{"compound": "CsZnGaF6", "space_group": "Imma", "method": "r2SCAN0", "cell volume per atom [A^3/atom]": 15.0}